Computed values

According to r²SCAN-L, a neutral calcium vacancy (V_{Ca}) in CaRuCoSi2 (space group I-4m2) (supercell of 25 atoms) has a density of states N(E) averaged over approximately EF ± 0.4 eV of 0.493 states/eV per atom.

According to r²SCAN+D3(BJ)-ATM, a (010) slab of ZrPtGe (space group Pnma) (7.9 Å thick film) has a work function of 4.40 eV.

According to r²SCAN+rVV10, Fe substituting for Ga in In3Ga2As3Sb2 (space group F222) (1 in 6) (remark: doubtful: it includes the strain energy of another functional's geometry) has an energy of substitution of 1.58 eV.

According to r²SCAN+rVV10, K3ScH6 (space group C2/m) has an electron effective mass m* of 0.85 m0.